Computed values

[r²SCAN, on the structure from HSE06] RbTaF6 in #225: ε_∞ (r2SCAN) = 1.64
[r²SCAN] A15 Ti3Ir: magnetic moment = 0.09 μB/atom